Calculated properties

Hf3GaPb2B3 [P321, No. 150] by PBEsol → G-modulus 81 GPa, Young's modulus of elasticity 200 GPa
Na3CaMg5Al3P8 [P1, No. 1] by r2SCAN → G-modulus 35 GPa, Young's modulus of elasticity 85 GPa
TiW3C4 [R3m, No. 160] by r2SCAN → G-modulus 264 GPa, Young's modulus of elasticity 638 GPa
In4TiS4 [P21/c] by r2SCAN+rVV10 → G-modulus 8 GPa, Young's modulus of elasticity 20 GPa